Computed values

| compound | space group | theory | volume [Å³ per atom] |
|---|---|---|---|
| tetragonal B4Ir4Th | P42/n, no. 86 | r²SCAN | 13 |